Simulation summary

Formula; Space group; Case; Functional; Remark; Result
ScMoB2; Amm2; (010) surface, 9.7 Å film; rev-vdW-DF2; doubtful: it includes the strain energy of another functional's geometry; surface formation energy 3.35 J m-2
W4Mo3; R3m; (11-20) surface, 8.9 Å film; DFT-r2SCAN; -; density of states N(E) averaged over approximately EF ± 0.2 eV 0.756 states/eV per atom